{"compound": "Co3FeSi4", "space_group": "R3, No. 146", "method": "PBEsol", "atomic volume [Å^3/atom]": 11}
{"compound": "B2SbN", "space_group": "P-4m2, No. 115", "method": "PET-OMAD-S (machine-learned potential)", "remark": "without LO-TO splitting", "ω_max(Γ) [cm^-1]": 864}